First-principles data

compound; system; functional; theoretical gap of the thin slab with its surface states (before the step) [eV]; theoretical gap of the thin slab with its surface states (after the step, with any gaseous product gone) [eV]
α-cristobalite SiO2(101) with 4.9 single silanols per nm²; "etch step (*O)SiF3 + HCl(g) + NH3(g) → *OH + NH3(g) + SiClF3(g) (HCl breaking the last Si-O back bond, with NH3 as the proton's relay; once the site has reacted with 2 HF), 1.63 nm² cell"; r²SCAN+rVV10; 6.63; 6.57